At the r²SCAN level, the (110) surface plane of tetragonal WSi2 shows an E_surf of 2.4 J/m².

According to r²SCAN, the (0001) surface plane of SrZn2As2 [P-3m1] has an E_surf of 0.5 J/m².

At the r²SCAN level, the (30-31) surface plane of BaPt3Cu2 [P6/mmm] shows an E_surf of 1.4 J/m².

According to r²SCAN, the (312) surface plane of Nb6OsPt [Pm-3] has an E_surf of 2.8 J/m².

At the r²SCAN level, the (041) surface of PdIn3 [Cmcm] shows an E_surf of 0.6 J/m².

At the r²SCAN level, the (10-1) surface plane of Hf2GaGe [P21/m] shows an E_surf of 1.6 J/m².

According to r²SCAN, the (001) surface plane of ZrVGe [I4/mmm] has an E_surf of 1.8 J/m².

According to r2SCAN+rVV10, the (120) surface plane of MgCd3Se4 [Pmn21] has an E_surf of 0.5 J/m².